{"compound": "YAt3", "space_group": "Cmcm, No. 63", "method": "r2SCAN+D3(BJ)", "D_calc [g/cm3]": 7.457, "⟨dNN⟩ [Å]": 3.190, "cell length a [Å]": 4.226, "lattice parameter b [Å]": 14.52, "unit-cell parameter c [Å]": 10.44, "⟨dNN⟩ (Y site, 8-fold coordination) [Å]": 3.318}
{"compound": "CaMgSe2", "space_group": "P-4m2", "method": "r2SCAN", "D_calc [g/cm3]": 3.021, "⟨dNN⟩ [Å]": 2.657, "average distance d_avg from Mg to the 4 nearest atoms [Å]": 2.602, "average distance d_avg from Ca to the 4 nearest atoms [Å]": 2.821}
{"compound": "Sr2Ga2Al", "space_group": "Immm, No. 71", "method": "PBEsol", "D_calc [g/cm3]": 4.211, "⟨dNN⟩ [Å]": 2.877, "cell length a [Å]": 4.211, "lattice parameter b [Å]": 6.663, "unit-cell parameter c [Å]": 9.605, "⟨dNN⟩ (Ga site, 10-fold coordination) [Å]": 3.183}
{"compound": "Au2AlAsS4", "space_group": "P1, No. 1", "method": "PBEsol", "D_calc [g/cm3]": 5.609, "⟨dNN⟩ [Å]": 2.274, "cell length a [Å]": 4.772, "lattice parameter b [Å]": 6.445, "unit-cell parameter c [Å]": 6.565, "average distance d_avg from Au to the 4 nearest atoms [Å]": 2.667}
{"compound": "BaScPd2Ga2", "space_group": "P-3m1, No. 164", "method": "r2SCAN", "D_calc [g/cm3]": 6.674, "⟨dNN⟩ [Å]": 2.799, "cell length a [Å]": 4.468, "unit-cell parameter c [Å]": 7.692, "⟨dNN⟩ (Sc site, 12-fold coordination) [Å]": 2.918}
{"compound": "Mg2Cd2SeS3", "space_group": "Imm2, No. 44", "method": "HSE06", "D_calc [g/cm3]": 4.720, "⟨dNN⟩ [Å]": 2.630, "cell length a [Å]": 5.398, "lattice parameter b [Å]": 5.402, "unit-cell parameter c [Å]": 10.82, "average distance d_avg from S to the 6 nearest atoms [Å]": 2.694}
{"compound": "In4C3", "space_group": "R-3m, No. 166", "method": "r2SCAN", "D_calc [g/cm3]": 6.928, "⟨dNN⟩ [Å]": 2.234, "cell length a [Å]": 3.746, "unit-cell parameter c [Å]": 29.30, "average In-site bond length (first coordination sphere) [Å]": 2.295}
{"compound": "AgBS2", "space_group": "I-42d, No. 122", "method": "HSE06", "D_calc [g/cm3]": 4.708, "⟨dNN⟩ [Å]": 2.099, "cell length a [Å]": 5.492, "unit-cell parameter c [Å]": 8.548, "average distance d_avg from Ag to the 4 nearest atoms [Å]": 2.557}
{"compound": "Cd2NF", "space_group": "I41/amd, No. 141", "method": "r2SCAN", "D_calc [g/cm3]": 7.340, "⟨dNN⟩ [Å]": 2.339, "cell length a [Å]": 4.618, "unit-cell parameter c [Å]": 10.94, "⟨dNN⟩ (Cd site, 5-fold coordination) [Å]": 2.344}
{"compound": "V2Pt3Ir3", "space_group": "P-6m2, No. 187", "method": "r2SCAN", "D_calc [g/cm3]": 18.51, "⟨dNN⟩ [Å]": 2.686, "cell length a [Å]": 5.479, "unit-cell parameter c [Å]": 4.360, "⟨dNN⟩ (Pt site, 12-fold coordination) [Å]": 2.718}
{"compound": "Cs3KI4", "space_group": "Cmmm, No. 65", "method": "r2SCAN", "D_calc [g/cm3]": 3.537, "⟨dNN⟩ [Å]": 3.747, "cell length a [Å]": 10.81, "lattice parameter b [Å]": 15.25, "unit-cell parameter c [Å]": 5.385, "average distance d_avg from Cs to the 6 nearest atoms [Å]": 3.860}
{"compound": "SrLaZn3In", "space_group": "P3m1, No. 156", "method": "PBEsol", "D_calc [g/cm3]": 6.034, "⟨dNN⟩ [Å]": 2.903, "cell length a [Å]": 4.690, "unit-cell parameter c [Å]": 7.765, "⟨dNN⟩ (Sr site, 14-fold coordination) [Å]": 3.558}
{"compound": "RuMo3C2N2", "space_group": "P-3m1", "method": "PBEsol", "D_calc [g/cm3]": 9.306, "⟨dNN⟩ [Å]": 2.144, "cell length a [Å]": 2.857, "unit-cell parameter c [Å]": 11.13, "⟨dNN⟩ (Ru site, 6-fold coordination) [Å]": 2.167}
{"compound": "Sr3MgO", "space_group": "Pm-3m", "method": "r2SCAN", "D_calc [g/cm3]": 3.369, "⟨dNN⟩ [Å]": 2.873, "cell length a [Å]": 5.306, "average distance d_avg from Sr to the 2 nearest atoms [Å]": 2.653}
{"compound": "MgWSe4", "space_group": "P2/c, No. 13", "method": "r2SCAN", "D_calc [g/cm3]": 6.114, "⟨dNN⟩ [Å]": 2.459, "cell length a [Å]": 5.932, "lattice parameter b [Å]": 7.599, "unit-cell parameter c [Å]": 6.316, "conventional unit-cell parameter β [°]": 90.62}
{"compound": "InGa2AlSb4", "space_group": "Amm2, No. 38", "method": "HSE06", "D_calc [g/cm3]": 5.225, "⟨dNN⟩ [Å]": 2.683, "cell length a [Å]": 4.419, "lattice parameter b [Å]": 8.834, "unit-cell parameter c [Å]": 12.51, "average distance d_avg from In to the 4 nearest atoms [Å]": 2.782}
{"compound": "HgAlSI", "space_group": "P3m1", "method": "HSE06+D3", "D_calc [g/cm3]": 5.239, "⟨dNN⟩ [Å]": 2.725, "cell length a [Å]": 3.753, "unit-cell parameter c [Å]": 10.05, "average I-site bond length (first coordination sphere) [Å]": 2.444}
{"compound": "TiVZn4", "space_group": "F-43m", "method": "r2SCAN", "remark": "not the ground state", "D_calc [g/cm3]": 6.911, "⟨dNN⟩ [Å]": 2.624, "cell length a [Å]": 7.023, "⟨dNN⟩ (V site, 16-fold coordination) [Å]": 2.944}
{"compound": "TaNb3Ga4", "space_group": "Cm, No. 8", "method": "r2SCAN", "D_calc [g/cm3]": 9.351, "⟨dNN⟩ [Å]": 2.533, "cell length a [Å]": 7.074, "lattice parameter b [Å]": 7.477, "unit-cell parameter c [Å]": 5.265, "conventional unit-cell parameter β [°]": 109.6}
{"compound": "Pt2CdB", "space_group": "P-3m1, No. 164", "method": "PBEsol", "D_calc [g/cm3]": 14.89, "⟨dNN⟩ [Å]": 2.347, "cell length a [Å]": 3.053, "unit-cell parameter c [Å]": 7.095, "⟨dNN⟩ (Cd site, 6-fold coordination) [Å]": 2.887}
{"compound": "RbKAu2Se2", "space_group": "P-3m1, No. 164", "method": "r2SCAN", "D_calc [g/cm3]": 6.608, "⟨dNN⟩ [Å]": 2.911, "cell length a [Å]": 4.483, "unit-cell parameter c [Å]": 9.767, "⟨dNN⟩ (Au site, 3-fold coordination) [Å]": 2.588}
{"compound": "Ir2Ag3", "space_group": "R-3m, No. 166", "method": "r2SCAN", "D_calc [g/cm3]": 14.95, "⟨dNN⟩ [Å]": 2.754, "cell length a [Å]": 2.754, "unit-cell parameter c [Å]": 35.93, "⟨dNN⟩ (Ir site, 12-fold coordination) [Å]": 2.810}
{"compound": "LiIrO2", "space_group": "R-3m", "method": "r2SCAN", "D_calc [g/cm3]": 9.775, "⟨dNN⟩ [Å]": 2.115, "cell length a [Å]": 3.154, "unit-cell parameter c [Å]": 13.68, "⟨dNN⟩ (O site, 6-fold coordination) [Å]": 2.151}
{"compound": "KFePb2O6", "space_group": "R3", "method": "r2SCAN", "remark": "not the ground state", "D_calc [g/cm3]": 6.829, "⟨dNN⟩ [Å]": 2.009, "cell length a [Å]": 5.498, "unit-cell parameter c [Å]": 16.87, "⟨dNN⟩ (K site, 3-fold coordination) [Å]": 2.510}
{"compound": "Rb2ScInBr6", "space_group": "R-3", "method": "r2SCAN", "D_calc [g/cm3]": 3.661, "⟨dNN⟩ [Å]": 2.878, "cell length a [Å]": 8.275, "unit-cell parameter c [Å]": 18.59, "mean Br NN distance [Å]": 2.661}
{"compound": "SrGaAs", "space_group": "P3m1, No. 156", "method": "r2SCAN", "D_calc [g/cm3]": 4.939, "⟨dNN⟩ [Å]": 2.800, "cell length a [Å]": 4.178, "unit-cell parameter c [Å]": 5.165, "⟨dNN⟩ (As site, 3-fold coordination) [Å]": 2.630}
{"compound": "Au2In2BiSb", "space_group": "R3m, No. 160", "method": "r2SCAN", "D_calc [g/cm3]": 10.22, "⟨dNN⟩ [Å]": 2.880, "cell length a [Å]": 4.621, "unit-cell parameter c [Å]": 25.15, "⟨dNN⟩ (Bi site, 4-fold coordination) [Å]": 3.036}
{"compound": "calcium magnesium dioxide (CaMgO2)", "space_group": "P3121, No. 152", "method": "r2SCAN", "D_calc [g/cm3]": 2.890, "⟨dNN⟩ [Å]": 2.025, "cell length a [Å]": 5.480, "unit-cell parameter c [Å]": 6.388, "⟨dNN⟩ (Ca site, 4-fold coordination) [Å]": 2.309}
{"compound": "Y3AgO6", "space_group": "P2/m, No. 10", "method": "r2SCAN", "D_calc [g/cm3]": 5.846, "⟨dNN⟩ [Å]": 2.103, "cell length a [Å]": 3.655, "lattice parameter b [Å]": 5.518, "unit-cell parameter c [Å]": 6.811, "conventional unit-cell parameter β [°]": 103.4}
{"compound": "Na3Ta2NbO9", "space_group": "Cmmm, No. 65", "method": "HSE06", "D_calc [g/cm3]": 6.054, "⟨dNN⟩ [Å]": 2.126, "cell length a [Å]": 5.569, "lattice parameter b [Å]": 16.71, "unit-cell parameter c [Å]": 3.938, "⟨dNN⟩ (Na site, 12-fold coordination) [Å]": 2.784}
{"compound": "InLa2", "space_group": "Cmcm, No. 63", "method": "PBEsol", "D_calc [g/cm3]": 6.890, "⟨dNN⟩ [Å]": 3.303, "cell length a [Å]": 3.988, "lattice parameter b [Å]": 17.24, "unit-cell parameter c [Å]": 5.505, "⟨dNN⟩ (In site, 12-fold coordination) [Å]": 3.562}
{"compound": "Si5C3SnGe", "space_group": "Cm, No. 8", "method": "PBEsol", "D_calc [g/cm3]": 4.361, "⟨dNN⟩ [Å]": 2.026, "cell length a [Å]": 19.98, "lattice parameter b [Å]": 3.076, "unit-cell parameter c [Å]": 4.674, "conventional unit-cell parameter β [°]": 102.9}